DFT results

MnCoGa(110) slab (space group I4mm, #107), slab thickness = 6.3 Å by DFT (r2SCAN) (remark: doubtful) -> work function 4.64 eV
Au$_3$Ag$_2$In$_2$(001) slab (space group C2/m, #12), slab thickness = 12.9 Å by DFT (PBEsol) -> work function 4.80 eV
Sb$_3$Te$_2$Se$_2$(110) slab (space group C2/m, #12), slab thickness = 12.2 Å by optB86b-vdW -> work function 4.34 eV
TiAg$_2$(10$\bar{1}$1) slab (space group P6/mmm, #191), slab thickness = 8.9 Å by rev-vdW-DF2 -> work function 4.63 eV
ZrIrCoZn(110) slab (space group F$\bar{4}$3m, #216), slab thickness = 8.7 Å by DFT (r2SCAN) -> work function 4.25 eV
Mo$_2$CSi(11$\bar{2}$0) slab (space group P$\bar{6}$m2, #187), slab thickness = 4.4 Å by r²SCAN+SOC -> work function 4.21 eV
Nb$_4$W$_3$(010) slab (space group Cm, #8), slab thickness = 4.8 Å by hybrid DFT (HSE06) -> work function 3.57 eV
TiV$_2$Mo(110) slab (space group Fm$\bar{3}$m, #225), slab thickness = 4.3 Å by DFT (PBEsol) -> work function 4.37 eV
Au3Sb2 (space group Ibam), (010) surface, 11.3 Å film by hybrid DFT (HSE06) -> work function 4.89 eV
NbIr(100) slab (space group Pmma, #51), slab thickness = 13.7 Å by TM -> work function 4.32 eV
InGaSeTe, Pb substituting for In in a sheet, 1 in 9 by DFT (r2SCAN) (remark: doubtful) -> work function 4.46 eV
Mg$_4$Y$_3$Cu$_2$(100) slab (space group C2/m, #12), slab thickness = 7.7 Å by DFT (PBEsol) -> work function 3.52 eV
TiSnSe$_4$ (space group C2/m, #12), 2D sheet, 2L by HSE12 -> work function 6.17 eV
SrNiAl$_2$(11$\bar{2}$0) slab (space group R3m, #160), slab thickness = 4.2 Å by hybrid DFT (HSE06) -> work function 3.50 eV
HfZr$_3$CN$_3$(110) slab (space group P4mm, #99), slab thickness = 11.4 Å by hybrid DFT (HSE06) -> work function 2.29 eV
Ti$_4$SiBi$_2$(101) slab (space group I4/mcm, #140), slab thickness = 8.9 Å by DFT (r2SCAN) -> work function 3.78 eV
RhNi (space group I41/amd), (100) surface, 3.6 Å film by r²SCAN+SOC (remark: doubtful) -> work function 4.82 eV
ZrTaSi(001) slab (space group I4/mmm, #139), slab thickness = 21.9 Å by GAM -> work function 2.98 eV
YPt$_2$Sn, (10$\bar{1}$0) slab, ~12 Å thick, outermost Pt replaced by Ni by hybrid DFT (HSE06) -> work function 3.38 eV
Ti$_4$NbCN$_4$(001) slab (space group I4/mmm, #139), slab thickness = 10.6 Å by DFT (r2SCAN) -> work function 2.79 eV
Au$_5$In$_2$(001) slab (space group C2/c, #15), slab thickness = 15.0 Å by HISS -> work function 4.48 eV
Pt$_3$AuZn$_4$(110) slab (space group P4/mmm, #123), slab thickness = 8.1 Å by r²SCAN+SOC -> work function 4.81 eV
Mg3Au2Ag2 (space group R-3m), (10-11) surface, 11.7 Å film by hybrid DFT (HSE06) -> work function 3.65 eV
MgCu3Zn2 (space group P63/mmc), (10-10) surface, 10.8 Å film by optPBE-vdW -> work function 4.44 eV
SrNi$_2$Si$_2$(101) slab (space group I4/mmm, #139), slab thickness = 7.5 Å by hybrid DFT (HSE06) -> work function 4.14 eV
Hf3Si, (100) film, about 11 Å thick, with Mn for the outermost Hf by DFT (PBEsol) -> work function 4.01 eV
Au$_8$In(100) slab (space group C2/m, #12), slab thickness = 12.9 Å by DFT (PBEsol) -> work function 4.99 eV
ZrRu2Si2, (100) film, about 8 Å thick (on the ordered crystal's own axes) by DFT (PBEsol) -> work function 4.80 eV
ZrAu$_2$(100) slab (space group I4/mmm, #139), slab thickness = 7.1 Å by DFT (PBEsol) -> work function 4.15 eV
Fe$_5$Ir(100) slab (space group Cmmm, #65), slab thickness = 4.0 Å by DFT (r2SCAN) -> work function 4.86 eV
CuCoS$_2$, (11$\bar{2}$0) slab, roughly 12 angstroms thick, using the ordered phase's crystallographic axes, outermost cobalt atoms replaced by cadmium by DFT (PBEsol) -> work function 4.91 eV
RhPt$_8$Al$_2$(001) slab (space group C2/m, #12), slab thickness = 17.7 Å by DFT (r2SCAN) -> work function 4.84 eV